BEEF-vdW on rev-vdW-DF2 geometries run on bare wurtzite ZnO(10-10), ordered monolayer of the sulfonic acid C4H10O3S (R-SO3H → RSO3* + H*, R = butyl, H* on a surface anion), 2.98 molecules per nm², 1 per cell (remark: not checked against measurements) finished: energy change per molecule on reaction of the gas with the uncoated surface (negative if energy is released) = -2.83 eV
harmonic transition-state theory on optB88-vdW//rev-vdW-DF2 run on reaction Rh(acac)(cod)* → Rh(cod)* + acac* on Rh(211), acac: acetylacetonate, cod: 1,5-cyclooctadiene (remark: the same calculation in rev-vdW-DF2 missed its lab check on barriers; the barrier may be too low, as DFT didn't follow the whole path) finished: log10(k1/s⁻¹), forward step, T = 300 °C = 10.4, log10(k1/s⁻¹), forward step, T = 400 °C = 10.7, log10 of the reverse rate coefficient in s⁻¹ per surface site at 300 °C, for unit coverages of the reacting species = 2.5
r²SCAN-D4//ωB97X-D3(BJ) run on gas-phase dissociative electron attachment e⁻ + SiCl3(hmds) → SiCl2(hmds)⁻ + Cl, hmds: bis(trimethylsilyl)amido (remark: not checked against measurements) finished: thermodynamic threshold (T = 0 K) = 2.39 eV
HSE06 ΔSCF on r²SCAN+rVV10 geometries run on (001)-oriented monoclinic HfO2 after surface hydroxylation (7.6 × 10¹⁴ OH/cm² in bridging sites), Hf atom (bonded to 4 N, and to 2 O of the surface) of intact adsorbed Hf(NMe2)4, coverage 0.95 per nm² (remark: its lab check passed, but had no case like this; its calibration, in a metal, may not carry over; at best metastable, as a reacted form is lower; less sure for a transition metal in a compound) finished: binding energy Eb of the hafnium 4f7/2 level with respect to the vacuum level of the surface without adsorbates (calibrated to one measured line) = 20.85 eV
r²SCAN run on amorphous oxide with a metal composition of In:Ga:Zn = 5:1:6, O atom (bonded to 1 In and 2 Zn; 2.08 Å from the defect) at an O vacancy (charge +2; the missing O was bonded to 1 In and 3 Zn; nearest metals Zn at 2.2 Å, In at 2.3 Å, Zn at 2.3 Å, Zn at 2.9 Å and Zn at 3.7 Å) (remark: such values missed their lab check; a learned potential made the glass; includes a lasting rearrangement of the glass) finished: ¹⁷O quadrupolar coupling constant C_Q = 4.29 MHz, electric-field-gradient (EFG) asymmetry η = 0.65
LAK on r²SCAN geometries run on amorphous gallium zinc oxide with an atomic Ga:Zn ratio of 1:5, Zn atom (bonded to 3 O; to 4 O without the defect; 1.53 Å from the defect) at an O vacancy (charge 0; the missing O was bonded to 1 Ga and 2 Zn; nearest metals Ga at 1.5 Å, Zn at 1.5 Å, Zn at 2.2 Å, Zn at 3.2 Å and Zn at 3.6 Å) (remark: such values missed their lab check; a learned potential made the glass) finished: ⁶⁷Zn quadrupolar coupling constant C_Q = -13.6 MHz
rev-vdW-DF2 run on otherwise H-passivated (110) surface of Si, band of the antisymmetric Ge-H stretch of GeH3 bonded to Ge (2 modes per cell) at the reacting site after the step GeH4(g) → GeH3* + H* (at two bonded surface atoms (bare Ge and bare Ge)), 1.3 nm² cell (remark: the product may have lower forms) finished: mean internuclear distance r of the bonds taking part in the stretch = 1.541 Å
LAK on r²SCAN geometries run on Ge (Fd-3m) with Be on 1.56% of the Ge sites (6.8×10²⁰ cm⁻³), periodic array of neutral dopants, at the undoped r2SCAN lattice, no spin-orbit coupling, conduction band edge taken at L (remark: the same calculation in HSE06 missed its lab check) finished: doping-induced increase in optical bandgap = 0.847 eV, optical (conductivity) effective mass of holes = 0.329 m₀, intraband plasma frequency = 2.39 eV
r²SCAN-D4//ωB97X-D3(BJ) run on gas-phase silylation reaction Ti(CH3)Cl3 + SiH2Cl2 → Ti(SiHCl2)(CH3)Cl2 + HCl (remark: not checked against measurements; the saddle lies below the separated products) finished: H(TS) − H(separated reactants) at 298 K on the singlet (S = 0) surface = 177.5 kJ mol⁻¹
r²SCAN run on magnesium aluminate (Fd-3m), cleavage along the (100) plane, spinel structure, cut between atomic planes 0.90 Å apart, with O outermost on one side and Mg on the other finished: cohesive stress at a rigid separation of 1.4 Å = 19.2 GPa, cohesive stress at a rigid separation of 1.9 Å = 13.5 GPa, cohesive stress at a rigid separation of 2.6 Å = 7.59 GPa, cohesive stress at a rigid separation of 3.6 Å = 1.72 GPa
r²SCAN run on Be on Ta's site in amorphous Ta4N5, mean over sites (remark: not checked against measurements; a learned potential made the glass; some hops don't start from their lowest state; only 2 sites gave a value; sites were chosen for an easy hop of the host's atom) finished: migration energy for exchange with a neighbouring Ta vacancy = 0.30 eV
HSE run on gallium nitride, interstitial silver atom, charge +2, spin 1/2, about Cs symmetry, nucleus: Ga with 4 N at 1.90 to 1.95 Å, 1.9 Å from the atom with the most spin finished: ⁶⁹Ga quadrupolar coupling constant CQ = 17.7 MHz, EFG asymmetry (Vxx − Vyy)/Vzz = 0.33, Voronoi spin population of the atom = -0.006 electrons, net s-electron spin within the atom's projector augmented-wave sphere = -0.005 electrons, l = 1 component of the spin population in the atom's PAW sphere = -0.011 electrons, atomic d spin population ρd (PAW sphere) = 0.007 electrons
r²SCAN run on amorphous oxide with a metal composition of In:Ga:Zn = 1:3:2, Zn atom (bonded to 5 O; to 4 O without the defect; 2.46 Å from the defect) at interstitial H (charge +1; as a hydroxyl; nearest metals Ga at 2.3 Å, Ga at 2.4 Å, Zn at 2.5 Å, Zn at 2.9 Å and Ga at 3.1 Å) (remark: not checked against measurements; a learned potential made the glass; includes a lasting rearrangement of the glass; without the cell's charged background, about 0.2 eV higher per unit of positive charge; with the core hole its sign may differ) finished: initial-state Zn 1s binding energy relative to the average for zinc in the defect-free film = -0.40 eV, Zn 1s binding energy shift in the initial-state approximation, relative to the same atom without the defect = 0.07 eV
HSE06 on r²SCAN geometries run on amorphous In-Ga oxide (In:Ga = 1:2), O atom (bonded to 1 In and 2 Ga; 3.16 Å from the defect) at an O vacancy (charge +2; the missing O was bonded to 1 In and 2 Ga; nearest metals Ga at 2.4 Å, In at 2.5 Å, Ga at 2.5 Å, In at 3.1 Å and Ga at 3.6 Å) (remark: such values missed their lab check; a learned potential made the glass; includes a lasting rearrangement of the glass) finished: ¹⁷O quadrupolar coupling constant C_Q = 6.11 MHz
r²SCAN+rVV10 run on H/Ge(111) at a coverage of one H on every top-layer Ge atom, etch step (*Ge)3Ge(CH3) + H2O(g) → (*Ge)2Ge(CH3)(OH) + *GeH (H2O breaking the Ge-Ge back bond), 1.25 nm² cell finished: Ge-O distance at the transition state (a bond that the reaction forms) = 1.93 Å, Ge-H distance at the transition state (a bond that the reaction forms) = 1.72 Å, oxygen–hydrogen separation in the transition state for the bond that breaks = 1.24 Å, TS bond distance of the Ge–Ge bond cleaved in the reaction = 3.52 Å, ν_imag(TS) (lower bound) = 686 1/cm
DFT-LDA run on polar orthorhombic (Pca21) ZrO2 with Be on 3.12% of the cation sites and compensating vacancies on 1.56% of the O sites, (001) film at -2% biaxial strain, one quasi-random Zr31BeO63 cell, lowest unconstrained path found for polarization reversal in 32 formula units (remark: not checked against measurements) finished: polarization switching barrier = 10.6 meV per formula unit
rev-vdW-DF2 run on the reaction SiBrN(CH3)2* → N(CH3)2* + SiBr* on Si-terminated Mo5Si3(110) (remark: this method missed its lab check) finished: activation energy from the adsorbed reactant = 0.89 eV
GGA-PBEsol run on uncovered (111) face of iridium, band of the Mo-O stretch of O bonded to Ir and Mo (one mode per cell) at the reacting site after the step MoO2Cl2 → MoOCl2* + O*, 1.0 nm² cell (remark: not checked against measurements; the product may have lower forms) finished: IR intensity per cell with the field normal to the surface = 0.8 km/mol
r²SCAN+rVV10 run on clean Si0.25Ge0.75(001)-2×1, band of the Si-Ge stretch of GeH3 bonded to Si (mixed with the motion of the slab's own bonds; one mode per cell) at the reacting site after the step GeH4(g) → GeH3* + H* (at the two atoms of one dimer (bare Si and bare Si)), 2.5 nm² cell (remark: not checked against measurements; the product may have lower forms) finished: IR intensity per cell with the field normal to the surface = 0.1 km/mol
HSE06 on r²SCAN geometries run on amorphous In-Ga-Zn oxide (In:Ga:Zn = 2:3:1), O atom (bonded to 1 In, 1 Ga and 1 Zn at 1.78 to 2.09 Å), defect-free, quenched sample 8 (remark: such values missed their lab check; a learned potential made the glass) finished: ¹⁷O quadrupolar coupling constant C_Q = 4.39 MHz
DD-RSH-CAM run on YAl3N4 (Cm), rhodium-on-aluminum substitution, an ordered alloy, on the 2a site with 4 N neighbours at a mean 1.95 Å finished: nearest-neighbour distance dNN of Rh (neighbour: N), charge +2 = 1.77 Å, off-center displacement of Rh (charge state +2) = 0.55 Å, nearest-neighbour distance dNN of Rh (neighbour: N), charge +1 = 1.90 Å, off-center displacement of Rh (charge state +1) = 0.13 Å, nearest-neighbour distance dNN of Rh (neighbour: N), charge 0 = 1.95 Å, off-center displacement of Rh (charge state 0) = 0.16 Å
r²SCAN run on amorphous indium gallium oxide with an atomic In:Ga ratio of 1:5, Ga atom (neighbours O at 1.81, 1.88 and 1.93 Å; nearest metal Ga at 2.79 Å; 1.62 Å from the defect) with the most spin in its sphere at an O vacancy with one H 3.0 Å away (charge 0; as H on metal; the missing O was bonded to 3 Ga; the metals nearest to the vacant site are Ga at 1.6 Å, Ga at 1.8 Å, Ga at 2.2 Å, Ga at 3.5 Å and Ga at 3.5 Å) (remark: not checked against measurements; a learned potential made the glass; this method's Ga and In couplings were 30 to 70% too small in two measured radicals; the isotropic part lacks core polarization; this form is never the stable one in HSE06) finished: ⁶⁹Ga isotropic HFC constant = 2032 MHz, smallest-magnitude principal value of the ⁶⁹Ga hyperfine tensor = 1961 MHz, intermediate-magnitude principal value of the ⁶⁹Ga hyperfine tensor = 1964 MHz, ⁶⁹Ga hyperfine principal value (largest in magnitude) = 2170 MHz
r²SCAN run on added boron atom in amorphous Ti35Si22N43, in one cell, at the highest saddle of the easiest endless path, with nearby atoms Si 1.89, Si 2.00, Ti 2.08, Si 2.12 Å away, without zero-point energy (remark: not checked against measurements; for H in metallic glasses such barriers are mostly above the measured ones; a learned potential made the glass) finished: Q_perm per atom, from α-rhombohedral B = 2.35 eV, diffusion energy barrier = 2.34 eV
rev-vdW-DF2 run on NH3(ads) → NH2(ads) + H(ads) on TaSi2(10-12) (Si termination, N precoverage 7.9 nm⁻²), 1.53 nm² cell (remark: this method missed its lab check on clean surfaces' barriers; the barrier may be too high, as the path starts above the reactants' lowest state; the surface itself rearranges; the layer rearranges into a higher form than its reference, and a lower one may exist; the search may have missed a lower arrangement of the layer; may include a further rebuilding of the surface) finished: TS energy shift, covered minus clean surface, gas-referenced = -0.33 eV
HSE run on a Si dangling bond (backed by three Si) near the interface of SiO2 on Si(001) (model 3), 0.8 Å into the Si from interface 2, total charge 0, reaction: Si• + NH3 → Si-NH2 + H (remark: one path at one site in one model; the bonds that change differ from those named; the released atom ends up bonded, not free; the products have a lower arrangement; not checked against measurements) finished: back-reaction barrier, Eb,rev = 0.72 eV
PW6B95-D3(BJ)//ωB97X-D3(BJ) run on vapor-phase conversion of CoH(PF3)3 into CoH(C2H5)I(PF3)3 via CH3CH2I oxidative addition (remark: the same calculation in ωB97M-V missed its lab check on transition metals' reaction enthalpies; a species has a lower, rearranged form; the path may end in a higher isomer of the product; a species is a high-lying singlet, not what would really form) finished: enthalpy change from reactants to products at 298 K = -112.6 kJ mol⁻¹
PBEsol on r²SCAN geometries run on ruthenium (Fm-3m), Ir solute atom at an Ru lattice site, coherent TB on (111), (remark: not checked against measurements) finished: segregation energy at the site closest to the fault plane (negative = bound) = 0.134 eV, segregation energy at the lowest-energy site near the fault (negative = bound) = 0.004 eV
transition-state theory with Eckart tunneling on CCSD(T)//ωB97X-D3(BJ) run on gas-phase reaction TiCl3I + HI → TiCl2I2 + HCl (remark: the same calculation in ωB97M-V missed its lab check on rates; its basis overbinds saddles with such heavy atoms, so the barrier is probably too low) finished: log₁₀ of the second-order rate constant (cm³ molecule⁻¹ s⁻¹) in the infinite-pressure limit at 100 °C = -22.6, log₁₀ of the second-order rate constant (cm³ molecule⁻¹ s⁻¹) in the infinite-pressure limit at 200 °C = -20.6, log₁₀ of the second-order rate constant (cm³ molecule⁻¹ s⁻¹) in the infinite-pressure limit at 300 °C = -19.3, log₁₀ of the second-order rate constant (cm³ molecule⁻¹ s⁻¹) in the infinite-pressure limit at 400 °C = -18.3
HSE run on ordered Ga0.5Al0.5Sb (P-4m2), zinc-on-gallium substitution, an ordered alloy, with the pure elements as reservoirs (remark: not checked against measurements) finished: defect formation energy at mid-gap = 0.23 eV, preferred defect charge q with the electron chemical potential at mid-gap = -1 e, formation energy in the -1 charge state with the Fermi level at the valence band maximum = 0.78 eV
r²SCAN+rVV10 run on β-ZrF4(100) plus one ZrF4 formula unit, reaction Zr* + 4 F* + THF(g) → ZrF4(THF)(g) at the added Zr atom (originally bonded to 6 F), 1.54 nm² cell (remark: not checked against measurements) finished: overall energy of reaction per atom etched = 0.99 eV
PBE0-D3(BJ)//ωB97X-D3(BJ) run on gas-phase ligand exchange AlH(CH3CH(CH3)O)(CH3) + AlH3 → AlH2(CH3CH(CH3)O) + AlH2(CH3) (remark: not checked against measurements) finished: enthalpy change from reactants to products at 298 K = 2.7 kJ mol⁻¹
RPBE run on a single Zn adatom at a B step (with a triangular microfacet) of Cu(111) finished: adatom energy at the step bottom relative to the terrace = -0.419 eV